Relaxed structures from a DFT study of Si on C's site at the Si core of the Frank partial of vacancy type in SiC (P63mc)

They can include metastable forms and reference structures, such as a clean host or a free molecule. Learned potentials proposed many of the starting structures, and made any amorphous part.

The defect in the perfect supercell (C383Si385), relaxed in r2SCAN:
768
Lattice="15.992 -20.1532 0 15.992 20.1532 0 0 0 12.3107" pbc="T T T"
C 17.769 -15.728 -0.001
C 10.66 -13.225 0
C 15.991 -13.219 -0.001
Si 14.214 -12.59 0
Si 19.548 -12.591 -0.001
C 8.884 -10.702 0
C 14.215 -10.696 0
C 19.546 -10.697 0
Si 10.661 -10.076 0
Si 15.992 -10.074 0
Si 21.323 -10.075 0
C 10.662 -8.188 0
C 15.992 -8.186 0
C 21.323 -8.187 0
Si 7.111 -7.562 -0.001
Si 12.439 -7.556 0
Si 17.769 -7.556 0
Si 23.099 -7.557 0
C 12.441 -5.662 0
C 17.769 -5.662 0
C 23.099 -5.663 0
Si 5.339 -5.048 0
Si 10.664 -5.04 0
Si 15.993 -5.039 0
Si 21.322 -5.039 0
Si 26.652 -5.041 0
C 5.343 -3.158 -0.001
C 10.666 -3.151 0
C 15.993 -3.151 0
C 21.321 -3.151 0
C 26.65 -3.151 0
Si 3.567 -2.529 0.003
Si 8.891 -2.521 -0.001
Si 14.217 -2.52 0
Si 19.545 -2.52 0
Si 24.873 -2.52 0
C 14.218 -0.625 0
C 19.544 -0.626 0
C 24.868 -0.625 0
Si 10.67 -0.001 -0.001
Si 15.993 -0.002 0
Si 21.319 -0.002 0
C 10.667 1.888 -0.001
C 15.993 1.886 0
C 21.321 1.887 0
C 26.649 1.889 -0.001
Si 12.443 2.518 0
Si 17.769 2.517 0
Si 23.097 2.519 0
C 12.441 4.412 0
C 17.769 4.411 0
C 23.098 4.413 0
C 28.428 4.419 -0.001
Si 10.664 5.037 0
Si 15.993 5.034 0
Si 21.322 5.035 0
Si 26.651 5.04 0
C 10.662 6.924 0
C 15.992 6.922 0
C 21.323 6.923 0
Si 8.886 7.558 0
Si 14.215 7.552 0
Si 19.546 7.553 0
Si 24.875 7.557 0
C 14.214 9.445 0
C 19.547 9.446 -0.001
C 8.884 9.452 0
Si 10.661 10.073 0
Si 15.992 10.066 -0.001
C 10.66 11.962 0
Si 12.437 12.59 0
C 12.437 14.486 0
Si 15.094 -17.619 1.539
C 15.1 -15.727 1.539
Si 13.324 -15.109 1.539
Si 18.663 -15.107 1.539
C 13.325 -13.221 1.539
C 18.659 -13.22 1.539
Si 11.548 -12.593 1.539
Si 16.881 -12.59 1.539
C 11.549 -10.699 1.539
C 16.881 -10.696 1.539
C 22.212 -10.698 1.539
Si 7.996 -10.079 1.539
Si 13.326 -10.074 1.539
Si 18.658 -10.074 1.539
C 7.998 -8.191 1.539
C 13.327 -8.187 1.539
C 18.657 -8.186 1.539
C 23.988 -8.188 1.539
Si 9.774 -7.558 1.539
Si 15.104 -7.556 1.539
Si 20.434 -7.557 1.539
Si 25.764 -7.559 1.539
C 9.777 -5.664 1.539
C 15.105 -5.662 1.539
C 20.434 -5.662 1.539
C 25.764 -5.664 1.539
Si 8.001 -5.042 1.539
Si 13.328 -5.039 1.539
Si 18.657 -5.039 1.539
Si 23.987 -5.04 1.539
C 2.71 -3.226 1.539
C 8.004 -3.153 1.539
C 13.33 -3.151 1.539
C 18.657 -3.151 1.539
C 23.985 -3.151 1.539
C 29.319 -3.149 1.539
Si 6.229 -2.523 1.539
Si 11.554 -2.52 1.539
Si 16.881 -2.52 1.539
Si 22.209 -2.52 1.539
Si 27.539 -2.519 1.539
Si 0.89 -0.621 1.539
C 6.24 -0.625 1.539
C 11.556 -0.625 1.539
C 16.881 -0.626 1.539
C 22.207 -0.625 1.539
C 27.532 -0.624 1.539
Si 8.012 0 1.539
Si 13.331 -0.002 1.539
Si 18.657 -0.002 1.539
Si 23.982 -0.001 1.539
Si 29.308 0 1.539
Si 2.915 0.094 1.539
C 8.006 1.89 1.539
C 13.33 1.887 1.539
C 18.657 1.886 1.539
C 23.985 1.888 1.539
C 29.315 1.89 1.539
C 2.714 1.959 1.539
Si 9.78 2.519 1.539
Si 15.106 2.517 1.539
Si 20.433 2.518 1.539
Si 25.762 2.519 1.539
Si 4.479 2.563 1.539
C 4.462 4.444 1.539
C 9.777 4.414 1.539
C 15.105 4.411 1.539
C 20.434 4.412 1.539
C 25.763 4.414 1.539
Si 8.001 5.041 1.539
Si 13.328 5.035 1.539
Si 18.657 5.034 1.539
Si 23.987 5.037 1.539
C 7.998 6.928 1.539
C 13.327 6.922 1.539
C 18.657 6.922 1.539
C 23.987 6.925 1.539
Si 6.222 7.562 1.539
Si 11.55 7.554 1.539
Si 16.881 7.551 1.539
Si 22.211 7.554 1.539
C 11.548 9.448 1.539
C 16.881 9.444 1.539
C 22.212 9.448 1.539
Si 7.997 10.077 1.539
Si 13.325 10.068 1.539
Si 18.658 10.066 1.539
C 13.323 11.955 1.539
C 18.661 11.953 1.539
Si 15.1 12.578 1.539
Si 20.445 12.576 1.539
C 15.099 14.468 1.539
C 20.457 14.46 1.539
Si 13.327 15.109 1.539
Si 18.685 15.062 1.539
Si 16.88 17.368 1.539
C 15.967 -18.193 3.116
Si 17.772 -17.621 3.083
C 17.769 -15.727 3.079
Si 15.989 -15.106 3.081
C 10.66 -13.225 3.078
C 15.991 -13.219 3.078
C 21.327 -13.218 3.081
Si 14.214 -12.59 3.078
Si 19.548 -12.591 3.079
C 8.884 -10.701 3.078
C 14.215 -10.696 3.078
C 19.546 -10.697 3.078
Si 10.661 -10.076 3.078
Si 15.992 -10.074 3.078
Si 21.323 -10.075 3.078
C 10.662 -8.188 3.078
C 15.992 -8.186 3.078
C 21.323 -8.187 3.078
Si 7.111 -7.562 3.079
Si 12.439 -7.556 3.078
Si 17.769 -7.556 3.078
Si 23.099 -7.557 3.078
C 7.115 -5.668 3.079
C 12.441 -5.662 3.078
C 17.769 -5.662 3.078
C 23.099 -5.663 3.078
Si 5.339 -5.048 3.078
Si 10.664 -5.04 3.078
Si 15.993 -5.039 3.078
Si 21.322 -5.039 3.078
Si 26.652 -5.041 3.078
C 5.343 -3.158 3.078
C 10.666 -3.151 3.078
C 15.993 -3.151 3.078
C 21.321 -3.151 3.077
C 26.65 -3.151 3.078
Si 3.567 -2.529 3.075
Si 8.891 -2.521 3.078
Si 14.217 -2.52 3.078
Si 19.545 -2.52 3.078
Si 24.873 -2.52 3.078
C 3.629 -0.626 3.112
C 8.896 -0.625 3.079
C 14.218 -0.625 3.078
C 19.544 -0.626 3.078
C 24.868 -0.625 3.078
C 30.137 -0.626 3.12
Si 5.382 0.001 3.099
Si 10.67 -0.001 3.078
Si 15.993 -0.002 3.078
Si 21.319 -0.002 3.077
Si 26.642 -0.001 3.079
C 5.348 1.895 3.08
C 10.667 1.888 3.078
C 15.993 1.886 3.078
C 21.321 1.887 3.078
C 26.649 1.889 3.078
Si 7.121 2.524 3.081
Si 12.443 2.518 3.078
Si 17.769 2.517 3.078
Si 23.097 2.518 3.077
Si 28.425 2.523 3.08
C 7.115 4.419 3.079
C 12.441 4.412 3.078
C 17.769 4.411 3.078
C 23.098 4.413 3.078
C 28.428 4.419 3.079
Si 10.664 5.037 3.078
Si 15.993 5.034 3.078
Si 21.322 5.035 3.078
Si 26.651 5.04 3.078
Si 5.34 5.051 3.081
C 10.662 6.924 3.078
C 15.992 6.922 3.078
C 21.323 6.923 3.078
Si 8.886 7.558 3.078
Si 14.215 7.552 3.078
Si 19.546 7.553 3.078
Si 24.875 7.557 3.078
C 14.214 9.445 3.078
C 19.547 9.446 3.079
C 8.884 9.452 3.078
Si 10.661 10.073 3.078
Si 15.992 10.066 3.078
Si 21.324 10.069 3.08
C 10.66 11.962 3.078
C 15.991 11.952 3.08
C 21.327 11.955 3.081
Si 12.437 12.59 3.078
Si 17.77 12.578 3.08
C 12.437 14.486 3.078
C 17.77 14.469 3.08
Si 15.978 15.061 3.1
C 15.968 16.927 3.115
Si 14.209 17.624 3.088
Si 31.857 0.095 3.286
Si 15.083 -17.588 4.642
C 15.092 -15.707 4.63
Si 13.317 -15.101 4.62
Si 18.658 -15.109 4.617
C 13.322 -13.216 4.617
C 18.658 -13.221 4.617
Si 11.546 -12.59 4.617
Si 16.881 -12.589 4.617
C 11.548 -10.697 4.617
C 16.881 -10.696 4.617
C 22.212 -10.698 4.618
Si 7.996 -10.079 4.617
Si 13.326 -10.074 4.617
Si 18.658 -10.074 4.617
C 7.998 -8.19 4.618
C 13.327 -8.186 4.617
C 18.657 -8.186 4.617
C 23.987 -8.189 4.617
Si 9.774 -7.558 4.617
Si 15.104 -7.556 4.617
Si 20.434 -7.557 4.617
Si 25.764 -7.559 4.617
C 9.777 -5.664 4.617
C 15.105 -5.662 4.617
C 20.434 -5.662 4.616
C 25.763 -5.665 4.616
Si 8.001 -5.041 4.617
Si 13.328 -5.039 4.617
Si 18.657 -5.039 4.616
Si 23.986 -5.04 4.616
C 8.004 -3.153 4.618
C 13.33 -3.151 4.617
C 18.657 -3.151 4.616
C 23.985 -3.151 4.616
C 29.31 -3.159 4.623
C 2.664 -3.148 4.613
Si 6.229 -2.522 4.618
Si 11.554 -2.52 4.617
Si 16.881 -2.52 4.616
Si 22.208 -2.52 4.616
Si 27.532 -2.522 4.621
C 6.252 -0.626 4.632
C 11.556 -0.625 4.617
C 16.881 -0.626 4.616
C 22.205 -0.625 4.616
C 27.508 -0.626 4.631
Si 2.669 0 4.619
Si 8.018 -0.001 4.624
Si 13.331 -0.002 4.617
Si 18.656 -0.002 4.616
Si 23.98 -0.001 4.617
Si 29.27 0.002 4.643
C 2.666 1.889 4.616
C 8.006 1.889 4.619
C 13.33 1.887 4.617
C 18.657 1.886 4.616
C 23.983 1.888 4.616
C 29.306 1.897 4.626
Si 4.448 2.522 4.616
Si 9.78 2.52 4.618
Si 15.106 2.517 4.617
Si 20.433 2.518 4.616
Si 25.759 2.52 4.617
C 4.444 4.418 4.615
C 9.777 4.414 4.617
C 15.105 4.411 4.617
C 20.434 4.412 4.616
C 25.762 4.415 4.617
Si 8.001 5.04 4.618
Si 13.328 5.035 4.617
Si 18.657 5.034 4.617
Si 23.986 5.037 4.616
C 7.998 6.928 4.618
C 13.327 6.923 4.617
C 18.657 6.922 4.617
C 23.987 6.926 4.617
Si 6.222 7.562 4.619
Si 11.55 7.554 4.617
Si 16.881 7.552 4.617
Si 22.211 7.555 4.617
C 11.548 9.447 4.617
C 16.881 9.445 4.617
C 22.212 9.448 4.618
Si 7.997 10.076 4.617
Si 13.324 10.068 4.617
Si 18.658 10.068 4.618
C 13.321 11.953 4.617
C 18.659 11.955 4.619
Si 15.098 12.575 4.624
Si 20.435 12.591 4.617
C 15.091 14.458 4.633
C 20.435 14.487 4.616
Si 13.321 15.104 4.621
Si 18.656 15.109 4.614
Si 16.871 17.624 4.622
C 0.883 -0.627 4.685
C 15.984 -18.256 6.162
Si 17.765 -17.63 6.157
C 17.766 -15.734 6.155
Si 15.99 -15.099 6.161
C 10.659 -13.223 6.156
C 15.993 -13.215 6.158
C 21.324 -13.225 6.156
Si 14.214 -12.589 6.156
Si 19.547 -12.592 6.156
C 8.884 -10.701 6.156
C 14.215 -10.696 6.156
C 19.547 -10.698 6.156
Si 10.661 -10.075 6.156
Si 15.993 -10.073 6.155
Si 21.323 -10.075 6.156
C 10.662 -8.187 6.156
C 15.992 -8.185 6.155
C 21.322 -8.187 6.156
Si 7.108 -7.559 6.155
Si 12.439 -7.556 6.156
Si 17.769 -7.556 6.155
Si 23.099 -7.558 6.155
C 7.109 -5.664 6.155
C 12.441 -5.662 6.156
C 17.77 -5.662 6.155
C 23.098 -5.663 6.155
Si 5.331 -5.04 6.155
Si 10.664 -5.039 6.156
Si 15.993 -5.039 6.155
Si 21.322 -5.039 6.155
Si 26.648 -5.043 6.157
C 5.333 -3.151 6.155
C 10.666 -3.151 6.156
C 15.994 -3.15 6.155
C 21.32 -3.151 6.155
C 26.645 -3.154 6.158
Si 3.554 -2.519 6.154
Si 8.891 -2.52 6.157
Si 14.218 -2.52 6.155
Si 19.544 -2.52 6.155
Si 24.869 -2.521 6.157
C 3.56 -0.624 6.157
C 8.899 -0.626 6.16
C 14.219 -0.625 6.155
C 19.543 -0.626 6.155
C 24.86 -0.625 6.159
C 30.194 -0.624 6.163
Si 5.339 -0.001 6.157
Si 10.672 -0.001 6.158
Si 15.994 -0.002 6.155
Si 21.317 -0.002 6.155
Si 26.631 0 6.163
Si 31.976 0.002 6.189
C 5.334 1.888 6.155
C 10.668 1.887 6.156
C 15.994 1.886 6.155
C 21.32 1.887 6.155
C 26.642 1.89 6.158
Si 7.112 2.519 6.156
Si 12.443 2.518 6.156
Si 17.77 2.517 6.155
Si 23.095 2.519 6.155
Si 28.416 2.527 6.16
C 7.11 4.414 6.155
C 12.441 4.412 6.156
C 17.77 4.411 6.155
C 23.097 4.413 6.155
C 28.423 4.421 6.158
Si 5.332 5.039 6.155
Si 10.664 5.036 6.156
Si 15.993 5.034 6.155
Si 21.321 5.036 6.155
Si 26.647 5.042 6.156
C 10.662 6.924 6.156
C 15.992 6.922 6.155
C 21.322 6.924 6.156
Si 8.886 7.557 6.156
Si 14.216 7.553 6.155
Si 19.546 7.553 6.156
Si 24.874 7.558 6.156
C 14.215 9.446 6.155
C 19.547 9.447 6.156
C 8.884 9.451 6.156
Si 10.661 10.073 6.156
Si 15.993 10.066 6.157
Si 21.323 10.073 6.156
C 10.659 11.961 6.156
C 15.993 11.952 6.159
C 21.324 11.962 6.156
Si 12.435 12.589 6.156
Si 17.769 12.589 6.155
C 12.431 14.483 6.157
C 17.767 14.486 6.155
Si 15.987 15.103 6.158
C 15.984 16.993 6.159
Si 14.208 17.63 6.158
Si 15.095 -17.622 7.694
C 15.099 -15.728 7.694
Si 13.321 -15.107 7.694
Si 18.657 -15.112 7.694
C 13.325 -13.22 7.694
C 18.658 -13.223 7.694
Si 11.548 -12.592 7.694
Si 16.883 -12.585 7.694
C 11.549 -10.698 7.694
C 16.882 -10.694 7.694
C 22.211 -10.7 7.694
Si 7.996 -10.077 7.694
Si 13.326 -10.074 7.694
Si 18.659 -10.073 7.694
C 7.997 -8.189 7.694
C 13.327 -8.186 7.694
C 18.658 -8.186 7.694
C 23.986 -8.19 7.694
Si 9.774 -7.557 7.694
Si 15.104 -7.556 7.694
Si 20.434 -7.556 7.694
Si 25.762 -7.56 7.694
C 9.774 -5.663 7.694
C 15.105 -5.662 7.694
C 20.434 -5.662 7.694
C 25.76 -5.666 7.694
Si 7.998 -5.04 7.694
Si 13.329 -5.039 7.694
Si 18.657 -5.039 7.694
Si 23.984 -5.041 7.694
C 2.664 -3.151 7.694
C 7.999 -3.151 7.694
C 13.331 -3.151 7.694
C 18.657 -3.15 7.694
C 23.982 -3.152 7.694
C 29.31 -3.156 7.694
Si 6.222 -2.52 7.694
Si 11.555 -2.52 7.694
Si 16.881 -2.52 7.694
Si 22.206 -2.52 7.694
Si 27.534 -2.521 7.694
C 0.888 -0.627 7.694
C 6.227 -0.625 7.694
C 11.56 -0.626 7.694
C 16.881 -0.626 7.694
C 22.201 -0.626 7.694
C 27.527 -0.625 7.694
Si 2.667 -0.001 7.694
Si 8.004 -0.002 7.694
Si 13.333 -0.002 7.694
Si 18.656 -0.002 7.694
Si 23.973 -0.001 7.694
Si 29.303 0.002 7.694
C 2.664 1.889 7.694
C 8 1.887 7.694
C 13.331 1.886 7.694
C 18.657 1.886 7.694
C 23.98 1.888 7.694
C 29.309 1.894 7.694
Si 4.443 2.519 7.694
Si 9.777 2.518 7.694
Si 15.106 2.517 7.694
Si 20.433 2.517 7.694
Si 25.754 2.523 7.694
C 4.442 4.415 7.694
C 9.775 4.413 7.694
C 15.105 4.411 7.694
C 20.434 4.412 7.694
C 25.759 4.417 7.694
Si 7.998 5.038 7.694
Si 13.329 5.035 7.694
Si 18.657 5.034 7.694
Si 23.984 5.039 7.694
C 7.997 6.926 7.694
C 13.327 6.923 7.694
C 18.658 6.922 7.694
C 23.986 6.927 7.694
Si 6.22 7.558 7.694
Si 11.551 7.555 7.694
Si 16.881 7.551 7.694
Si 22.21 7.556 7.694
C 11.549 9.449 7.694
C 16.882 9.444 7.694
C 22.211 9.451 7.694
Si 7.996 10.075 7.694
Si 13.326 10.07 7.694
Si 18.658 10.071 7.694
C 13.325 11.958 7.694
C 18.658 11.96 7.694
Si 15.102 12.586 7.694
Si 20.434 12.594 7.694
C 15.099 14.48 7.694
C 20.434 14.489 7.694
Si 13.322 15.107 7.694
Si 18.656 15.112 7.694
Si 16.875 17.629 7.694
C 15.984 -18.256 9.227
Si 17.765 -17.63 9.232
C 17.766 -15.734 9.233
Si 15.99 -15.099 9.228
C 10.659 -13.223 9.233
C 15.993 -13.214 9.23
C 21.324 -13.225 9.233
Si 14.214 -12.589 9.233
Si 19.547 -12.592 9.233
C 8.884 -10.701 9.232
C 14.215 -10.696 9.233
C 19.547 -10.698 9.233
Si 10.661 -10.075 9.233
Si 15.993 -10.073 9.233
Si 21.323 -10.075 9.233
C 10.662 -8.187 9.232
C 15.992 -8.185 9.233
C 21.322 -8.187 9.233
Si 7.108 -7.559 9.233
Si 12.439 -7.556 9.233
Si 17.769 -7.555 9.233
Si 23.099 -7.558 9.233
C 7.109 -5.664 9.233
C 12.441 -5.662 9.233
C 17.77 -5.662 9.233
C 23.098 -5.663 9.234
Si 5.331 -5.04 9.233
Si 10.664 -5.039 9.233
Si 15.993 -5.039 9.233
Si 21.322 -5.039 9.233
Si 26.648 -5.043 9.232
C 5.333 -3.151 9.234
C 10.666 -3.151 9.232
C 15.994 -3.15 9.233
C 21.32 -3.151 9.234
C 26.645 -3.154 9.231
Si 3.554 -2.519 9.234
Si 8.891 -2.52 9.232
Si 14.218 -2.52 9.233
Si 19.544 -2.52 9.233
Si 24.869 -2.521 9.232
C 3.56 -0.624 9.232
C 8.9 -0.626 9.228
C 14.219 -0.625 9.233
C 19.543 -0.626 9.234
C 24.859 -0.626 9.229
C 30.194 -0.624 9.226
Si 5.34 -0.001 9.231
Si 10.672 -0.001 9.23
Si 15.994 -0.002 9.233
Si 21.317 -0.002 9.234
Si 26.63 0 9.226
Si 31.976 0.002 9.2
C 5.334 1.888 9.233
C 10.668 1.887 9.232
C 15.994 1.886 9.233
C 21.32 1.887 9.234
C 26.642 1.89 9.23
Si 7.112 2.519 9.233
Si 12.443 2.518 9.232
Si 17.77 2.517 9.233
Si 23.095 2.519 9.234
Si 28.416 2.527 9.229
C 7.11 4.414 9.233
C 12.441 4.412 9.233
C 17.77 4.411 9.233
C 23.097 4.413 9.233
C 28.423 4.421 9.231
Si 5.332 5.039 9.233
Si 10.664 5.037 9.232
Si 15.993 5.034 9.233
Si 21.321 5.036 9.233
Si 26.647 5.042 9.232
C 10.662 6.924 9.232
C 15.992 6.922 9.233
C 21.322 6.924 9.233
Si 8.886 7.557 9.232
Si 14.216 7.553 9.233
Si 19.546 7.553 9.233
Si 24.874 7.558 9.233
C 14.215 9.446 9.233
C 19.547 9.447 9.232
C 8.884 9.451 9.233
Si 10.661 10.073 9.233
Si 15.993 10.066 9.231
Si 21.323 10.073 9.233
C 10.659 11.961 9.233
C 15.993 11.952 9.23
C 21.324 11.962 9.232
Si 12.435 12.589 9.232
Si 17.769 12.589 9.233
C 12.431 14.483 9.231
C 17.767 14.486 9.233
Si 15.986 15.103 9.23
C 15.984 16.993 9.229
Si 14.208 17.63 9.23
Si 15.083 -17.588 10.746
C 0.883 -0.627 10.703
Si 29.27 0.002 10.745
C 15.092 -15.707 10.758
Si 13.317 -15.101 10.768
Si 18.658 -15.109 10.771
C 13.322 -13.216 10.771
C 18.659 -13.221 10.771
Si 11.546 -12.59 10.772
Si 16.881 -12.589 10.772
C 11.548 -10.697 10.772
C 16.881 -10.696 10.772
C 22.212 -10.698 10.771
Si 7.996 -10.079 10.771
Si 13.326 -10.074 10.772
Si 18.658 -10.074 10.772
C 7.998 -8.19 10.771
C 13.327 -8.186 10.772
C 18.657 -8.186 10.772
C 23.987 -8.189 10.772
Si 9.774 -7.558 10.771
Si 15.104 -7.556 10.772
Si 20.434 -7.556 10.772
Si 25.764 -7.559 10.772
C 9.777 -5.664 10.771
C 15.105 -5.662 10.772
C 20.434 -5.662 10.772
C 25.763 -5.665 10.772
Si 8.001 -5.041 10.771
Si 13.328 -5.039 10.772
Si 18.657 -5.039 10.772
Si 23.986 -5.04 10.772
C 8.004 -3.153 10.771
C 13.33 -3.151 10.772
C 18.657 -3.151 10.772
C 23.985 -3.151 10.772
C 29.31 -3.159 10.765
C 2.664 -3.148 10.775
Si 6.229 -2.522 10.77
Si 11.554 -2.52 10.771
Si 16.881 -2.52 10.772
Si 22.208 -2.52 10.772
Si 27.532 -2.522 10.767
C 6.252 -0.626 10.756
C 11.556 -0.625 10.771
C 16.881 -0.626 10.772
C 22.205 -0.625 10.772
C 27.508 -0.626 10.757
Si 2.669 -0.001 10.77
Si 8.018 -0.001 10.764
Si 13.331 -0.002 10.772
Si 18.656 -0.002 10.772
Si 23.98 -0.001 10.772
C 2.666 1.889 10.772
C 8.006 1.889 10.769
C 13.33 1.887 10.771
C 18.657 1.886 10.772
C 23.983 1.888 10.772
C 29.306 1.897 10.763
Si 4.448 2.522 10.773
Si 9.781 2.52 10.77
Si 15.106 2.517 10.772
Si 20.433 2.518 10.772
Si 25.759 2.52 10.772
C 4.444 4.418 10.773
C 9.777 4.414 10.771
C 15.105 4.411 10.772
C 20.434 4.412 10.772
C 25.762 4.415 10.772
Si 8.001 5.04 10.77
Si 13.328 5.035 10.772
Si 18.657 5.034 10.772
Si 23.986 5.037 10.772
C 7.998 6.928 10.771
C 13.327 6.923 10.772
C 18.657 6.922 10.771
C 23.987 6.926 10.772
Si 6.222 7.562 10.77
Si 11.55 7.554 10.772
Si 16.881 7.552 10.772
Si 22.211 7.555 10.771
C 11.548 9.447 10.772
C 16.881 9.445 10.771
C 22.212 9.448 10.77
Si 7.997 10.076 10.771
Si 13.324 10.068 10.772
Si 18.658 10.068 10.771
C 13.321 11.953 10.771
C 18.659 11.955 10.77
Si 15.098 12.575 10.764
Si 20.435 12.591 10.772
C 15.091 14.458 10.755
C 20.435 14.487 10.773
Si 13.321 15.104 10.767
Si 18.656 15.109 10.774
Si 16.871 17.624 10.767
Si 31.857 0.094 12.103
C 15.967 -18.193 12.272
Si 17.772 -17.621 12.305
Si 15.989 -15.106 12.307
C 21.327 -13.218 12.308
C 7.115 -5.668 12.309
C 3.629 -0.626 12.276
C 8.896 -0.625 12.309
C 30.137 -0.626 12.268
Si 5.382 0.001 12.289
Si 26.643 -0.001 12.309
C 5.348 1.895 12.308
Si 7.122 2.524 12.308
Si 28.425 2.523 12.308
C 7.115 4.419 12.309
Si 5.34 5.05 12.307
Si 21.324 10.069 12.309
C 15.99 11.952 12.308
C 21.327 11.955 12.307
Si 17.77 12.578 12.308
C 17.77 14.469 12.308
Si 15.978 15.061 12.288
C 15.968 16.926 12.273
Si 14.209 17.624 12.3
